Computed values

[r2SCAN+rVV10] Si-doped rutile TiO2 (1 Si replacing Ti in 8 formula units), coherent (101) epilayer on MoO2 substrate, SG P1, ideal rutile crystal axes (remark: not checked against measurements; undoped rutile TiO2 comes out much too soft; includes local shifts around the defects): polar displacement parallel to a averaged over titanium sites = 0.020 angstrom, avg. Ti polar shift ∥ b = 0.008 angstrom, c component of the average Ti polar displacement = 0.005 angstrom
[PBEsol] rutile TiO2–SnO2 with (001) superlattice ordering, 1 and 1 cation planes in turn, stress-free, space group Cmm2, the ideal rutile cell's axes a ≤ b (remark: not checked against measurements; undoped rutile TiO2 comes out much too soft): polar displacement parallel to a averaged over titanium sites = 0.000 angstrom, avg. Ti polar shift ∥ b = 0.000 angstrom, c component of the average Ti polar displacement = 0.140 angstrom, ionic polarization calculated from formal charges = 13.5 μC/cm²